Calculated properties

Li1 Os1 Pb1 Ta1 in F-43m, cubic; DFT (r2SCAN); theoretical energy band gap 0.94 eV
Mo3 Ta1 V2 in Cmmm, orthorhombic; hybrid DFT (HSE06); theoretical energy band gap 0.00 eV